## HCO* → CH* + O* on Ru(101̄5)
RPBE//rev-vdW-DF2 results
activation barrier from the adsorbed reactant: 0.48 eV

## reaction Si(CH3)2(N(C(CH3)(NCH(CH3)2))(CH(CH3)2))* → iPr-amd* + Si(CH3)2* on Cu(111), iPr-amd: N,N'-diisopropylacetamidinate
RPBE//rev-vdW-DF2 results
activation barrier from the adsorbed reactant: 0.92 eV